DFT results

Compound & Theory & Remark & Result \\
\hline
Mo diffusion in bulk hcp Ru & DFT (PBEsol) & the same calculation in r2SCAN missed its lab check & excess energy of Mo on a substitutional site over the most favorable Mo configuration there 0.00 eV; excess energy of the Mo_Ru–V_Ru defect complex over the most favorable Mo state there 3.04 eV \\
diffusion of Mo along the Σ11 (113)[1-10] symmetric tilt GB in fcc Ir & RPBE & the same calculation in r2SCAN missed its lab check & excess energy of Mo on a substitutional site over the most favorable Mo configuration there 0.00 eV; excess energy of the Mo_Ir–V_Ir defect complex over the most favorable Mo state there 1.36 eV \\